Simulation summary

1. intermetallic ScTi₂Al₃ (Imma): DFT-r2SCAN Fermi-level DOS projected onto Sc 3d orbitals (per eV per Sc atom) 0.70, Fermi-level DOS projected onto Ti 3d orbitals (per eV per Ti atom) 0.95, Fermi-level DOS projected onto Al 3p orbitals (per eV per Al atom) 0.20
2. Eu3(BO3)2F3 (C2/c): DFT-HSE06 calculated lowest direct bandgap 2.90 eV
3. intermetallic Ca₃Rh₄In₄ (I-43m): DFT-r2SCAN DOS at the Fermi level 0.45 per eV per atom
4. Sr3Pt4Ga7 (C2/m): DFT-r2SCAN Fermi-level DOS projected onto Sr 4d orbitals (per eV per Sr atom) 0.30, Fermi-level DOS projected onto Pt 5d orbitals (per eV per Pt atom) 0.20, Fermi-level DOS projected onto Ga 4s orbitals (per eV per Ga atom) 0.049, Fermi-level DOS projected onto Ga 4p orbitals (per eV per Ga atom) 0.34
5. intermetallic Pt₂NbAl (P4/mmm): DFT-r2SCAN interband imaginary permittivity ε″ at 0.5 eV 45, interband imaginary permittivity ε″ at 0.75 eV 36, interband imaginary permittivity ε″ at 1 eV 29, interband imaginary permittivity ε″ at 1.25 eV 27, interband imaginary permittivity ε″ at 1.5 eV 24, interband imaginary permittivity ε″ at 2 eV 15
6. Nb₃Ni₅Sb₅ (niobium nickel antimonide) (C2): DFT-r2SCAN B0 123 GPa
7. Ca₂Ge₂Si (C2/m): DFT-r2SCAN single-crystal elastic constant C46 1.1 GPa
8. Ba2Au7As (P-4m2): DFT-r2SCAN EFG tensor eigenvalue Vzz for Ba -1.24 ×10²¹ V/m², Ba-site field-gradient asymmetry parameter 0.78, absolute value of eQV_zz/h at the barium nucleus 7.10 MHz, highest NQR transition frequency for Ba 3.90 MHz, EFG tensor eigenvalue Vzz for As -11.0 ×10²¹ V/m², As-site field-gradient asymmetry parameter 0.00